Crystal & Symmetry & Case & Method & Remark & Result \\
\hline
CaRhBi2 (101) surface & P4/nmm, no. 129 & t_film = 8.2 Å & r2SCAN & - & density of states within about 0.2 eV of the Fermi level 0.307 states/eV per atom \\
Co3Ni2Si5 & P4/mmm, no. 123 & - & r2SCAN & - & density of states within about 0.2 eV of the Fermi level 0.574 states/eV per atom \\
Ru2Ni3Al5 & Cmmm & - & HSE06 & - & density of states within about 0.2 eV of the Fermi level 0.320 states/eV per atom \\
PtNi2 (010) surface & Cmcm, no. 63 & t_film = 11.0 Å & LDA & - & density of states within about 0.2 eV of the Fermi level 1.683 states/eV per atom; largest spin moment on one atom 0.724 μB \\
Ca2Rh & Fm-3m & - & r2SCAN & - & density of states within about 0.2 eV of the Fermi level 0.791 states/eV per atom; mean Fermi velocity 3.942 10⁵ m/s \\
LaZn4 (110) surface & Cmcm, no. 63 & t_film = 10.6 Å & PBEsol & - & density of states within about 0.2 eV of the Fermi level 0.672 states/eV per atom \\
Ir2RhAl8 (001) surface & Immm, no. 71 & t_film = 11.4 Å & r2SCAN & - & density of states within about 0.2 eV of the Fermi level 0.306 states/eV per atom \\
RbFeS2 & C2/c & (001) surface, 4.8 Å film & LDA & - & density of states within about 0.2 eV of the Fermi level 0.893 states/eV per atom; spin polarisation near the Fermi level -34.68 %; largest spin moment on one atom 2.137 μB \\
AuSn2Bi (11-20) surface & R-3m, no. 166 & t_film = 6.4 Å & r2SCAN & doubtful & density of states within about 0.2 eV of the Fermi level 0.527 states/eV per atom \\
BaNiGa3 (100) surface & I4mm, no. 107 & t_film = 8.8 Å & r2SCAN+rVV10 & doubtful & density of states within about 0.2 eV of the Fermi level 0.578 states/eV per atom \\
Ag6Al & C2/m & (001) surface, 18.8 Å film & r2SCAN+D3(BJ)-ATM & - & density of states within about 0.2 eV of the Fermi level 0.272 states/eV per atom \\
Nb2Se (100) surface & C2/m, no. 12 & t_film = 6.9 Å & MS0 & doubtful & density of states within about 0.2 eV of the Fermi level 0.623 states/eV per atom \\
Ti2CoGa (110) surface & P4/mmm, no. 123 & t_film = 3.9 Å & v2-sregTM & - & density of states within about 0.2 eV of the Fermi level 0.969 states/eV per atom \\
Ti2Te2P & R-3m, no. 166 & - & r2SCAN+D3(BJ) & - & density of states within about 0.2 eV of the Fermi level 0.404 states/eV per atom \\
CrPt5 & P4/mmm, no. 123 & - & MGGAC & - & density of states within about 0.2 eV of the Fermi level 1.189 states/eV per atom; spin polarisation near the Fermi level 14.82 %; largest spin moment on one atom 3.077 μB \\
LaPtGa2Al & Imm2 & - & r2SCAN & - & density of states within about 0.2 eV of the Fermi level 0.449 states/eV per atom \\
VW2 (001) surface & I4/mmm, no. 139 & t_film = 4.6 Å & r2SCAN & - & density of states within about 0.2 eV of the Fermi level 1.137 states/eV per atom \\
Zr2Zn3 (100) surface & Fdd2, no. 43 & t_film = 6.9 Å & HSE12s & - & density of states within about 0.2 eV of the Fermi level 0.814 states/eV per atom \\
TiTa8 & I4/mmm & - & r2SCAN & - & density of states within about 0.2 eV of the Fermi level 1.469 states/eV per atom \\
WRu5Al4 (110) surface & P4/mmm, no. 123 & t_film = 8.4 Å & PBEsol & - & density of states within about 0.2 eV of the Fermi level 0.848 states/eV per atom \\
Zr4SnC2Sb & P-6m2 & (11-20) surface, 8.4 Å film & HSE06 & - & density of states within about 0.2 eV of the Fermi level 0.330 states/eV per atom \\
Sc3Zr (11-20) surface & P-6m2, no. 187 & t_film = 8.1 Å & r2SCAN & - & density of states within about 0.2 eV of the Fermi level 1.649 states/eV per atom \\
HfTiMoNi & P4mm & (110) surface, 11.2 Å film & HISS+SOC & - & density of states within about 0.2 eV of the Fermi level 0.604 states/eV per atom \\
Ta2NiSi2 (100) surface & C2/m, no. 12 & t_film = 8.3 Å & r2SCAN+rVV10 & - & density of states within about 0.2 eV of the Fermi level 0.661 states/eV per atom \\
La3AuGa3Ge2 (10-10) surface & P-62m, no. 189 & t_film = 6.3 Å & PBEsol & - & density of states within about 0.2 eV of the Fermi level 0.423 states/eV per atom \\
V2MoMn (110) surface & F-43m, no. 216 & t_film = 10.4 Å & HSE06 & - & density of states within about 0.2 eV of the Fermi level 0.613 states/eV per atom \\
RuNi4 (001) surface & Immm, no. 71 & t_film = 6.2 Å & r2SCAN & - & density of states within about 0.2 eV of the Fermi level 1.109 states/eV per atom \\
WCr (110) surface & Pm-3m, no. 221 & t_film = 10.6 Å & HSE12 & - & density of states within about 0.2 eV of the Fermi level 0.435 states/eV per atom \\
Cu7Al6 (10-11) surface & R-3m, no. 166 & t_film = 12.4 Å & r2SCAN & - & density of states within about 0.2 eV of the Fermi level 0.265 states/eV per atom \\
Pt8Ag (100) surface & I4/mmm, no. 139 & t_film = 15.1 Å & PBEsol & - & density of states within about 0.2 eV of the Fermi level 1.275 states/eV per atom \\
MnFeSn4 (100) surface & I422, no. 97 & t_film = 12.9 Å & PBEsol & - & density of states within about 0.2 eV of the Fermi level 0.700 states/eV per atom; spin polarisation near the Fermi level -41.45 %; largest spin moment on one atom 3.201 μB \\
Ta4W3Mo4 (110) surface & C2/m, no. 12 & t_film = 8.9 Å & SG4 & - & density of states within about 0.2 eV of the Fermi level 0.803 states/eV per atom \\